DFT results

| Crystal | Case | Theory | Remark | Thermodynamic energy threshold E_thr at 0 K [eV] |
|---|---|---|---|---|
| the gas-phase ion-pair formation e⁻ + CoCp(SMe2) → Co(SMe2)⁺ + Cp⁻ + e⁻ | - | r2SCAN-D4//ωB97X-D3(BJ) | not checked against measurements | 7.97 |
| gas-phase ion-pair formation e⁻ + Cr(CO)4(CNMe) → Cr(CO)4⁺ + CNMe⁻ (as loosely held pieces) + e⁻ | CNMe: methyl isocyanide | r2SCAN-D4//ωB97X-D3(BJ) | not checked against measurements; a ground state's spin is unsure | 9.82 |